When a single bismuth adatom at the B-type step edge, with its triangular microfacet, on palladium (111) is calculated with r2SCAN+rVV10 (remark: this method missed its lab check on barriers; the program warned about an electronic state; the slab's magnetism may be an artefact), the barrier for descending the step by a hop, from its upper edge is 0.891 eV and the Ehrlich-Schwoebel barrier by a hop (descent saddle less terrace saddle) is 0.841 eV. When Y at the Ca position in fluorite calcium fluoride (net spin moment: 1 μB for charge 0, 0 μB for charge -1, metastable defect configuration for charge -1) is calculated with hybrid DFT (HSE06) (remark: one charge is never the lowest (negative U); one charge would lose its carrier to a band), the mass-weighted displacement ΔQ between the charge states (0/-1) is 2.41 amu^½ Å and the largest displacement of an atom between the charge states (0/-1) is 0.12 Å. When the gas-phase ligand-exchange reaction WOCl4 + In(CH3)3 → WO(CH3)Cl3 + In(CH3)2Cl is calculated with transition-state theory with Eckart tunneling on PW6B95-D3(BJ)//ωB97X-D3(BJ) (remark: not checked against measurements; overstated, as the saddle lies below the reactants), the log10 of the rate constant in cm³ molecule⁻¹ s⁻¹ (100 °C, high-pressure limit) is -13.7, the log10 of the rate constant in cm³ molecule⁻¹ s⁻¹ (200 °C, high-pressure limit) is -14.2, the log10 of the rate constant in cm³ molecule⁻¹ s⁻¹ (300 °C, high-pressure limit) is -14.4 and the log10 of the rate constant in cm³ molecule⁻¹ s⁻¹ (400 °C, high-pressure limit) is -14.6. We ran LC-ωPBE-D3(BJ)/SMD//B3LYP-D4 on the aqueous reaction CH3C(O)OOH + SiH(CH3)3 → CH3COOH + Si(OH)(CH3)3 (undissociated molecules at 1 mol/L in pure water, no explicit solvent) (remark: checked against only a few measurements) and found that its Gibbs energy of reaction at 25 °C is -440.6 kJ/mol. We ran HSE06 ΔSCF on r2SCAN+rVV10 geometries on a C atom (in C9H17N2Zr; bonded to 3 H and N; C-N 1.47 Å; one of 2 alike) of the adsorbed product of the step O-H* + ZrCp(NMe2)3 → O-Zr(C5H5)(NMe2)2* + HNMe2 on surface-hydroxylated m-ZrO2(001) (7.5 OH_br/nm²) (adsorption density 0.93 nm⁻²) (remark: not checked against measurements; the product may have lower forms) and found that its core-level C 1s binding-energy shift (relative to C bonded to 3 H and N in gaseous ZrCp(NMe2)3) is -0.37 eV. We ran transition-state theory on HSE06-D3(BJ)//r2SCAN+rVV10 on the reaction SiH4(g) → SiH3* + H* (dissociative adsorption) at two atoms of one trimer (bare As and bare As) on clean InAs (111)B substrate with the (2×2) surface structure (surface cell area 1.92 nm²) (remark: r2SCAN+rVV10 missed its lab check on barriers) and found that its log10 of the rate of crossing the barrier in s⁻¹ (from the gas at 1 Torr, per free site, 400 °C) is -8.5, its log10 of the rate of crossing the barrier in s⁻¹ (from the gas at 1 Torr, per free site, 550 °C) is -6.3, its log10 of the rate of crossing the barrier in s⁻¹ (from the gas at 1 Torr, per free site, 700 °C) is -4.7, its log10 of the rate constant of crossing the barrier in s⁻¹ (from the adsorbed state, 400 °C) is -2.6, its log10 of the rate constant of crossing the barrier in s⁻¹ (from the adsorbed state, 550 °C) is 0.0 and its log10 of the rate constant of crossing the barrier in s⁻¹ (from the adsorbed state, 700 °C) is 1.8. When a free-standing (001) film of 6 cation layers cut from polar orthorhombic (Pca21) Hf0.5Zr0.5O2 (polar axis c, Hf and Zr in alternate planes, 1×2 cell, with 2 × (OH⁻ added on the positive face and H⁺ added on the negative face), doped with 1 Ba for Hf and 1 O vacancy per 53 Å² cell, dopants in the middle layers) is calculated with LDA on r2SCAN+rVV10 geometries (remark: not checked against measurements; includes a rearrangement of a face), the solution energy (taking up rock-salt BaO and giving off monoclinic HfO2) is 0.268 eV per Ba. We ran DFT (r2SCAN) on an O atom (bonded to 3 In; to 3 In and 1 Zn without the defect; 2.60 Å from the defect) at an O vacancy (charge 0; the missing O was bonded to 1 In and 2 Zn; nearest metals In at 1.2 Å, Zn at 1.8 Å, Zn at 1.8 Å, In at 3.4 Å and Zn at 3.5 Å) in amorphous In-Zn oxide (In:Zn = 1:1) (remark: such values missed their lab check; a learned potential made the glass) and found that its quadrupole coupling C_Q of ¹⁷O is 4.56 MHz and its field-gradient asymmetry η is 0.34. When Rh on Zn's site in wurtzite ZnO in P63mc (neutral, 3 unpaired electrons, 1e20 defects/cm³) is calculated with HSE06 (partly with r2SCAN force constants) + T-matrix and Boltzmann transport (remark: the same calculation in r2SCAN missed its lab check; leaves out scattering by the defect's spin or reorientation), the mean phonon-defect scattering rate from the mass change alone (1.5 THz) is 0.36 ns⁻¹, the mean phonon-defect scattering rate from the mass change alone (2 THz) is 1.6 ns⁻¹, the mean phonon-defect scattering rate from the mass change alone (3 THz) is 18 ns⁻¹ and the mean phonon-defect scattering rate from the mass change alone (4 THz) is 14 ns⁻¹. When the aqueous conversion of [Mg(C6H6O7)(H2O)3] (octahedral, singlet, ligand bound by 1 alcohol OH and 2 carboxyl O, protonated at carboxyl O and coordinated alcohol O) to [Mg(C6H6O7)(H2O)4] (octahedral, singlet, ligand bound by 1 alcohol OH and 1 carboxyl O, protonated at carboxyl O and coordinated alcohol O) (balanced by liquid water; ligand, in any protonation state: citrate) is calculated with PBE0-D3(BJ)/SMD//B3LYP-D4 with no outer waters (remark: not checked against measurements), the standard Gibbs energy change at 25 °C is 29.3 kJ/mol. We ran harmonic transition-state theory on r2SCAN+rVV10//rev-vdW-DF2 on cleavage of oxygen from surface-bound CH3O, with CH3 and O both staying adsorbed, on Mo5Si3(110) terminated by silicon (remark: the same calculation in rev-vdW-DF2 missed its lab check on barriers) and found that its log10 of the forward rate constant in s⁻¹ (200 °C) is 2.2, its log10 of the forward rate constant in s⁻¹ (300 °C) is 4.4, its log10 of the forward rate constant in s⁻¹ (400 °C) is 5.9 and its log10 of the backward rate constant in s⁻¹ (300 °C, per site at unit coverages) is -5.4. We ran LAK on r2SCAN geometries on an In atom (bonded to 6 O; 3.51 Å from the defect) at an O vacancy holding two H (charge 0; as two H on metals; the missing O was bonded to 1 In, 2 Ga and 1 Zn; nearest metals Ga at 2.0 Å, Ga at 2.2 Å, In at 2.3 Å, Zn at 2.8 Å and Ga at 3.4 Å) in amorphous 2:3:1 indium-gallium-zinc oxide (remark: such values missed their lab check, which had only other elements; a learned potential made the glass) and found that its quadrupole coupling C_Q of ¹¹⁵In is -268 MHz. We ran LAK on r2SCAN geometries on an O atom (bonded to 3 Ga; 2.55 Å from the defect) at an O vacancy (charge 0; the missing O was bonded to 2 Ga and 1 Zn; nearest metals Ga at 1.6 Å, Zn at 1.8 Å, Ga at 2.3 Å, Ga at 2.5 Å and Zn at 3.4 Å) in a-GaZnO (Ga:Zn = 2:1) (remark: such values missed their lab check; a learned potential made the glass) and found that its quadrupole coupling C_Q of ¹⁷O is 5.30 MHz. When Au at the Bi position in BiSbTe3 in No. 10 (ordered alloy, Δμ_Au = 0 eV and Δμ_Bi = 0 eV relative to the elemental phases) is calculated with r2SCAN+rVV10 with HSE06 band edges (remark: an unsure finite-size correction; not checked against measurements), the formation energy with Fermi level at valence band top (charge -2) is 1.36 eV and the formation energy with Fermi level in mid gap is 0.76 eV. We ran binary-encounter-Bethe (BEB) theory on G0W0 levels//ωB97X-D3(BJ) on gaseous MoF5(NHMe) (name: pentafluoro(methylamido)molybdenum) (remark: not checked against measurements) and found that its peak total electron-impact ionization cross section is 15.2 Å² and its electron energy at the peak of the ionization cross section is 104 eV. We ran harmonic transition-state theory on r2SCAN+rVV10//rev-vdW-DF2 on NH3* dissociation into NH2* + H* on the Mo(110) surface at an acac coverage of 2.3 nm⁻² (1.75 nm² cell, acac: acetylacetonate) (remark: the same calculation in rev-vdW-DF2 missed its lab check on clean surfaces' barriers; the layer has a lower arrangement that the search missed; any barrier to entering the layer is left out) and found that its log10 of the reaction probability per collision from the gas (300 °C, if the layer doesn't block it) is 0.0. When an ordered monolayer of the sulfonic acid C8H18O3S (R-SO3H → RSO3* + ½ H2, R = octyl) on pristine (110) face of RuAl (surface density 3.19 molecules per nm², 2 in each cell) is calculated with rev-vdW-DF2 (remark: this kind of calculation missed its lab check; r2SCAN+rVV10's magnetism here may be an artefact; such changes were mostly too negative), the change in work function on coating is -2.15 eV. We ran r2SCAN on HSE06 geometries on Ti on Si's site next to interstitial N in 4H-SiC in P63mc (4H polytype, charge +2, spin 1/2, on the quasi-cubic site of Si, about Cs symmetry, nucleus: C with 4 Si at 1.83 to 1.89 Å, 2.69 Å from the atom with the most spin, mean of 2 alike) and found that its net spin on the atom (in its Voronoi cell) is 0.019 electrons. We ran r2SCAN+rVV10 on the etch step (*N)2(*NH)SiF + HF(g) + NH3(g) → (*N)2SiF2 + *NH2 + NH3(g) (HF breaking the Si-N back bond (to *NH), with NH3 as the proton's relay) on a-Si3N4 with 4.3 NH2/nm² and 4.3 NH/nm² (central Si with r(Si–F) = 1.61 Å and r(Si–N) = 1.70, 1.78, 1.82 Å before reaction, scissile bond 1.70 Å, A_cell = 1.16 nm²) (remark: one patch of a glass that a learned potential made; one site of one small amorphous model; other bonds change too; the saddle covers only a later part of the step; the saddle may be that of another motion; the surface is metastable, as it has a lower form; so low a frequency is only rough) and found that its lower bound on the transition state's imaginary frequency is 67 cm-1. When the reaction chd* → cyclo[CH2CHCHCHCHCH]* + H* on Ru(0001) precovered with 2.9 tmm per nm² (1.02 nm² cell, chd: 1,3-cyclohexadiene, tmm: trimethylenemethane) is calculated with rev-vdW-DF2 (remark: this method missed its lab check on clean surfaces' barriers), the activation barrier from the adsorbed reactant is 0.82 eV and the energy of the transition state relative to the gas-phase reactant is 0.42 eV. When SiI2CH3/ScSi(010) (Sc/Si-terminated, axis convention c < a < b) is calculated with optB88-vdW//rev-vdW-DF2 (remark: the same calculation in rev-vdW-DF2 missed its lab check; some starts fell apart, so it may be short-lived), the formation energy (against CH4(g), SiH4(g), HI(g) and H2(g)) is -3.85 eV. We ran r2SCAN on r2SCAN+rVV10 geometries on a C atom (bonded to H, 2 C and Co; one of 5 alike) of intact adsorbed CoCp(CO)2 on bare, unpassivated (10-10) AlN (adsorption density 1.08 nm⁻²) and found that its Bader charge of C (ground state) is -0.02 e, its Bader charge of C (with the core hole, counting its charge) is -1.21 e, its adsorbate's gain of Bader electrons with the core hole (which overstates the charge transfer) is 0.25 and its range of the initial-state C 1s shifts over the like atoms (highest less lowest) is 0.11 eV. When a Ga atom (bonded to 4 O; 3.68 Å from the defect) at interstitial H (charge -1; as H on metal; nearest metals Ga at 1.6 Å, Ga at 2.0 Å, Ga at 3.1 Å, Ga at 3.6 Å and Ga at 3.6 Å) in Ga2O3 in the amorphous phase is calculated with DFT (r2SCAN) (remark: not checked against measurements; a learned potential made the glass; usually not the lowest form at this charge; without the cell's charged background, about 0.2 eV higher per unit of positive charge; with the core hole its sign may differ), the initial-state Ga 1s binding-energy shift (relative to its element's mean in the defect-free film) is -0.23 eV and the initial-state Ga 1s binding-energy shift (relative to the same atom without the defect) is -0.14 eV. We ran DFT (r2SCAN) on an O vacancy capturing one H in amorphous In-Sn-O (In:Sn = 9:1) (E_F = E_C, with ½O2 and ½H2 as reference states) (remark: a learned potential made the glass; not checked against measurements; some of its traps are shallow in r2SCAN, and may ionise in a larger cell; at some sites another trap is over 1 eV lower) and found that its standard deviation over sites of the formation energy (charge -1) is 1.14 eV. We ran r2SCAN+rVV10 on the reaction Sn* + THF(g) → Sn(THF)* at a top Sn atom (originally bonded to 5 O and 1 F) on fluorinated rutile SnO2(110), with 9.3 F per nm² (1.29 nm² cell) (remark: not checked against measurements; a state may be metastable; sensitive to the slab's thickness) and found that its reaction energy of the ligand's uptake is 0.58 eV. We ran hybrid DFT (HSE06) on the As–Mn complex (As_N–Mn_Ga) in wurtzite gallium(III) nitride in No. 186 (charge 0, spin 2, about C3v symmetry, nucleus: Ga with 4 N at 1.92 to 1.99 Å, 2.8 Å from the atom with the most spin, mean of 3 alike) and found that its quadrupole coupling eQVzz/h of ⁶⁹Ga is 10.9 MHz, its field-gradient asymmetry η is 0.73, its net spin on the atom (in its Voronoi cell) is 0.003 electrons, its net s spin on the atom (in its PAW sphere) is 0.001 electrons, its net p spin on the atom (in its PAW sphere) is -0.002 electrons and its net d spin on the atom (in its PAW sphere) is 0.003 electrons. When (B, La) co-doped layered hexagonal AlN with 8.33% B and 8.33% La on the cation sites, layers held flat (zero stress, one Al40B4La4N48 special quasirandom structure (SQS)) is calculated with DFT (r2SCAN) (remark: not checked against measurements), the lattice constant a is 3.361 Å and the lattice constant c is 4.332 Å. We ran DD-PBE0 on HSE06 geometries on La on Hf's site next to W on Hf's site in monoclinic HfO2 in P21/c (charge 0, spin 1/2, about C1 symmetry, nucleus: W with 7 O at 1.92 to 2.23 Å, part of the defect and with the most spin) (remark: transition-metal guests' couplings missed their lab check; the orbital term is left out, and may be large; the isotropic part lacks core polarization) and found that its axial ¹⁸³W hyperfine coupling b (A∥ = a + 2b) is 33.5 MHz. When a single oxygen vacancy flanked by 2 N that substitute for 2 O, near the interface of amorphous HfO2 on amorphous SiO2 (depth in a-HfO2 = 0.3 Å, relative to interface 1) is calculated with hybrid DFT (HSE06) (remark: one site in one model), the net spin moment (charge state +1) is 1 μB and the largest Hirshfeld spin of one atom, on N (charge state +1) is 0.71 μB. When a C atom (in a molecule with no bond to the surface; bonded to 2 O and C) of intact adsorbed tBuCOOH on α-cristobalite SiO2(101) with 2.4 OSiMe3 and 2.4 OH per nm² (coverage 0.61 per nm²) is calculated with PBEsol ΔSCF on r2SCAN+rVV10 geometries (remark: not checked against measurements; one of several forms of this termination; at best metastable, as a reacted form is lower), the core-level C 1s binding-energy shift (relative to C bonded to 2 O and C in gaseous tBuCOOH) is -0.93 eV. We ran r2SCAN+rVV10 on a free-standing (111) film of 5 cation layers cut from polar orthorhombic (Pca21) Hf0.5Zr0.5O2 (polar axis c, Hf and Zr in alternate planes, with 4 HF taken up on each face per 45 Å² cell) (remark: not checked against measurements) and found that its mean bond length of OH bound to 2 cations (at the polarization's positive face) is 2.18 Å, its mean Bader charge of OH bound to 2 cations (at the polarization's positive face) is -0.67 e, its mean bond length of OH bound to 3 cations (at the polarization's positive face) is 2.28 Å and its mean Bader charge of OH bound to 3 cations (at the polarization's positive face) is -0.67 e. When the reaction Si-C + CH3OH → Si-OCH3 + H-C of one molecule with one Si-C bond in amorphous SiBCN with 8% H (modelled as Si28B24N54C8H10) (at one 1.81 Å bond picked as typical, with the attacked Si bonded to 2 N and 2 C, and the leaving C to 2 B and 2 Si at angles of 81°, 104° and 132° to the bond) is calculated with r2SCAN+rVV10 (remark: barely checked against measurements; the glass is a bond-switching model; other bonds change too; this glass's gap and easiest reactions may be those of defects; probably about 0.2 eV too low, to judge by coupled cluster on molecules; the attacked bond doesn't fully break), the transition-state energy (relative to the free gas and the empty glass) is 2.04 eV and the activation barrier (from the molecule's lowest state beside the bond) is 2.89 eV.